AuCd (space group P-6m2) / TPSS (remark: doubtful: it includes the strain energy of another functional's geometry) / ΔE relative to Pmma 71.30 meV/atom
CrMnTe₂ (space group No. 164) / DFT-LDA (remark: doubtful: it includes the strain energy of another functional's geometry) / ΔE relative to Pmma -10.01 meV/atom
ordered Si₀.₅Sn₀.₅ (space group No. 221) / rSCAN (remark: doubtful: it includes the strain energy of another functional's geometry) / ΔE relative to Pmma 515.6 meV/atom
wurtzite SiGe (space group P63mc) / Tersoff (force field) / ΔE relative to Pmma 1.29 meV/atom
6H-SiC (space group P63mc), started as P63mc / r2SCAN+D3(BJ) (remark: doubtful: it includes the strain energy of another functional's geometry) / ΔE relative to Pmma -908.8 meV/atom
KLaZr₂O₆ (space group No. 44) / DFT-LDA (remark: doubtful: it includes the strain energy of another functional's geometry) / ΔE relative to Pmma 33.96 meV/atom
LaHfNO2 (space group Imma) / SevenNet-l3i5 (machine-learned potential) / ΔE relative to Pmma -74.98 meV/atom
RhCu (space group R-3m) / r2SCAN meta-GGA (remark: doubtful: it includes the strain energy of another functional's geometry) / ΔE relative to Pmma -27.57 meV/atom